Calculated properties

MgIn10O16 (space group R3m), (10-11) surface / DFT-r2SCAN (remark: may be polar) / surface energy 1.16 J/m²
orthorhombic Cs2Te3 (space group Cmc2_1), (112) slab / r2SCAN+rVV10 / surface energy 0.26 J/m²
tetragonal HoAsO4 (space group I4_1/amd), (310) slab / DFT-r2SCAN / surface energy 0.92 J/m²
hexagonal Y3NiZn3Ge2 (space group P-62m), (21-31) slab, no spin / DFT-r2SCAN / surface energy 1.37 J/m²
hexagonal YPd2In (space group P6_3/mmc), (0001) slab / DFT-r2SCAN / surface energy 1.26 J/m²
rhombohedral TiW7 (space group R-3m), (01-15) slab / r2SCAN+rVV10 / surface energy 3.98 J/m²
hexagonal ErFe4B (space group P6/mmm), (11-21) slab / DFT-r2SCAN / surface energy 2.41 J/m²
rhombohedral Ra3Lu4O9 (space group R-3), (01-15) slab / DFT-r2SCAN / surface energy 1.17 J/m²